Simulation summary

Within r2SCAN, a (100)-oriented surface of cubic Pt3Ir6Ti7N3 (space group Pm-3m) is found to have a surface energy γ of 2.08 J m⁻².